DFT results

Q: What does r²SCAN shifted to the HSE06 gap give for NaLaNb2O7 in I-4m2?
A: The ordinary refractive index at 589 nm is 2.05 and the index of refraction for c-polarized light (589 nm) is 2.08.

Task: estimate the r²SCAN shifted to the HSE06 gap result for Li4Se8Tb3Tm in R-3m.
Answer: ordinary refractive index at 589 nm 2.70 and index of refraction for c-polarized light (589 nm) 2.55

Task: estimate the r²SCAN+rVV10 shifted to the HSE06 gap result for Nb2SiTe4 in P-1.
Answer: principal refractive index at 589 nm (29° from b) 3.78, refractive index n at 17° from [100] (λ = 589 nm) 4.66 and index of refraction for c-polarized light (589 nm) 4.59

Q: What does r²SCAN+rVV10 shifted to the HSE06 gap give for KAgNpTe3 in Cmcm?
A: The refractive index for 589 nm light polarised parallel to the a-axis is 3.28, the refractive index n_b at 589 nm is 2.78 and the index of refraction for c-polarized light (589 nm) is 3.11.

Q: What does r²SCAN shifted to the HSE06 gap+SOC give for BiBSe3O9 in P21/c?
A: The 589 nm index of refraction with vibration direction approximately normal to (100) is 2.02, the principal index of refraction at λ = 589 nm with vibration direction 5° from c is 2.08 and the refractive index n_b at 589 nm is 2.10.

Task: estimate the r²SCAN+U shifted to the HSE06 gap result for SrNiF4 in Cmc21.
Answer: refractive index for 589 nm light polarised parallel to the a-axis 1.53, refractive index n_b at 589 nm 1.51 and index of refraction for c-polarized light (589 nm) 1.52

Task: estimate the r²SCAN+rVV10 shifted to the HSE06 gap result for C10H8Er2N4O14S in C2/c.
Answer: refractive index n at 31° from [100] (λ = 589 nm) 1.56, refractive index n_b at 589 nm 1.82 and principal index of refraction at λ = 589 nm with vibration direction 14° from c 1.86

Task: estimate the r²SCAN+rVV10 shifted to the HSE06 gap result for AcS6Tb3 in P2_1/m.
Answer: refractive index for 589 nm light polarised parallel to the a-axis 2.59, refractive index n for 589 nm light polarised normal to (001) 2.62 and refractive index n_b at 589 nm 2.62

Q: What does r²SCAN+U shifted to the HSE06 gap give for ZnInMoF6 in P312?
A: The ordinary refractive index at 589 nm is 1.72 and the index of refraction for c-polarized light (589 nm) is 1.69.

Task: estimate the r²SCAN+U shifted to the HSE06 gap result for Na2NiO3 in Fddd.
Answer: refractive index for 589 nm light polarised parallel to the a-axis 2.60, refractive index n_b at 589 nm 2.88 and index of refraction for c-polarized light (589 nm) 2.89

Q: What does r²SCAN+rVV10 shifted to the HSE06 gap give for Sr2InSbS5 in Cmc21?
A: The refractive index for 589 nm light polarised parallel to the a-axis is 3.06, the refractive index n_b at 589 nm is 2.76 and the index of refraction for c-polarized light (589 nm) is 2.98.

Task: estimate the r²SCAN+rVV10 shifted to the HSE06 gap result for Cl8Ga2Mg in C2/c.
Answer: 589 nm index of refraction with vibration direction approximately normal to (100) 1.73, refractive index n_b at 589 nm 1.75 and principal index of refraction at λ = 589 nm with vibration direction 3° from c 1.76

Q: What does r²SCAN shifted to the HSE06 gap give for Lu2O4Sr in Cmcm?
A: The refractive index for 589 nm light polarised parallel to the a-axis is 1.99, the refractive index n_b at 589 nm is 1.97 and the index of refraction for c-polarized light (589 nm) is 1.93.

Task: estimate the r²SCAN shifted to the HSE06 gap result for HgO8P2Pu in C2/m.
Answer: refractive index n for 589 nm light polarised normal to (001) 1.73, refractive index n_b at 589 nm 1.74 and refractive index for 589 nm light polarised parallel to the a-axis 1.82

Q: What does r²SCAN+rVV10 shifted to the HSE06 gap give for ordered SnTe0.25S0.75 in Pm?
A: The principal index of refraction at λ = 589 nm with vibration direction 3° from c is 4.79, the refractive index n_b at 589 nm is 5.23 and the 589 nm index of refraction with vibration direction approximately normal to (100) is 5.83.

Q: What does r²SCAN shifted to the HSE06 gap give for La2InRhO6 in P21/c?
A: The principal index of refraction at λ = 589 nm with vibration direction 51° from c is 2.27, the refractive index n at 16° from [100] (λ = 589 nm) is 2.29 and the refractive index n_b at 589 nm is 2.30.

Q: What does r²SCAN shifted to the HSE06 gap give for La3O12RuSr3Zn2 in Cm?
A: The refractive index n at 12° from [100] (λ = 589 nm) is 2.23, the principal refractive index at 589 nm (3° from b) is 2.26 and the principal index of refraction at λ = 589 nm with vibration direction 25° from c is 2.30.

Q: What does r²SCAN shifted to the HSE06 gap give for BaO8V2Zr in P-3m1?
A: The ordinary refractive index at 589 nm is 1.96 and the index of refraction for c-polarized light (589 nm) is 2.03.

Task: estimate the r²SCAN+U shifted to the HSE06 gap result for InO8V3 in P1.
Answer: refractive index n at 35° from [100] (λ = 589 nm) 2.34, principal index of refraction at λ = 589 nm with vibration direction 42° from c 2.46 and principal refractive index at 589 nm (28° from b) 2.68

Q: What does r²SCAN shifted to the HSE06 gap+SOC give for Li2TlI2Br in P-4m2?
A: The ordinary refractive index at 589 nm is 2.18 and the index of refraction for c-polarized light (589 nm) is 2.15.

Task: estimate the r²SCAN+rVV10 shifted to the HSE06 gap result for C17H19ClN2Ti in P-1.
Answer: principal index of refraction at λ = 589 nm with vibration direction 51° from c 1.78, principal refractive index at 589 nm (16° from b) 1.92 and principal index of refraction at λ = 589 nm with vibration direction 39° from c 2.14

Task: estimate the r²SCAN shifted to the HSE06 gap result for CaB3O4(OH)3·H2O in P21.
Answer: refractive index n_b at 589 nm 1.59, refractive index n at 28° from [100] (λ = 589 nm) 1.59 and principal index of refraction at λ = 589 nm with vibration direction 49° from c 1.61
Experimentally, Ca2B6O11(H2O)5 (colemanite, P21/c) has a refractive index of 1.592 (at 589 nm).

Task: estimate the r²SCAN shifted to the HSE06 gap result for O8Ru3Sr2 in C2/m.
Answer: refractive index at 589 nm normal to the bc plane 2.24, principal index of refraction at λ = 589 nm with vibration direction 3° from c 2.99 and principal refractive index at 589 nm (3° from b) 3.65

Task: estimate the r²SCAN shifted to the HSE06 gap result for GeH6K2O6 in R-3.
Answer: ordinary refractive index at 589 nm 1.59 and index of refraction for c-polarized light (589 nm) 1.60